DFT results

the surface reaction Al(N(CH3)2)2(ads) + CuI(ads) → Al(N(CH3)2)2I(ads) + Cu(ads) on θ-CuAl2(001) with Al termination was studied in harmonic transition-state theory on optB88-vdW//rev-vdW-DF2 (remark: the same calculation in rev-vdW-DF2 missed its lab check on barriers; the surface itself rearranges), where its log10 of the backward rate constant in s⁻¹ (300 °C, per site at unit coverages) equals 7.4.